(101)-oriented α-cristobalite SiO2 with a single-silanol surface concentration of 4.9 × 10¹⁴ cm⁻², C atom (in C5MoO5; bonded to O and Mo; C-O 1.15 Å, C-Mo 1.96 Å) of the adsorbed product of the step Mo(CO)6 → Mo(CO)5* + CO, at a coverage of 0.61/nm² by HSE06 ΔSCF on r²SCAN+rVV10 geometries (remark: not checked against measurements; the product may have lower forms) -> core-level C 1s binding-energy shift (relative to C bonded to O and Mo in gaseous hexacarbonylmolybdenum) -1.66 eV